crystal	symmetry	theory	net moment [μB per atom]
GeKP	R3m, No. 160	r²SCAN+rVV10	0.00
GeO2	I-42d, No. 122	r²SCAN+rVV10	0.00
LaAcO2Te	Cmcm	DFT-r2SCAN	0.00
PdSe2Tl2	Immm, No. 71	r²SCAN+rVV10	0.00
LiO4PPb	Cc, No. 9	DFT-PBEsol	0.00
MgO6Ta2	P4_2/mnm, No. 136	DFT-HSE06	0.00
Cl2NbSe2	C2/m, No. 12	r²SCAN+D4	0.00
Ca2BeAs2	P-6m2	r²SCAN+rVV10	0.00
RaSr	Pm-3m	DFT-r2SCAN	0.00
Hg2O	C2/c	rev-vdW-DF2	0.00
H2Si4Th3	P-62m, No. 189	DFT-r2SCAN	0.00
Rb2Se4W	Pnma, No. 62	r²SCAN+rVV10	0.00
Ag5NaSe	P4/nmm, No. 129	r²SCAN+rVV10	0.00
AlBeRe3Si4	Cm, No. 8	DFT-r2SCAN	0.00
Be2Ni3Si4	Pnnm, No. 58	DFT-r2SCAN	0.00
LuIrC	P4/mmm	r²SCAN+rVV10	0.00